Simulation summary

r²SCAN predicts that VFeB (Cmcm) has a saturation magnetisation μ_0M_s of 0.79 T, an absolute value of the spin polarization at E_F of 15 % and a magnetic energy difference ΔE = E_other − E_FM (lowest-energy other order) of 27 meV per magnetic atom.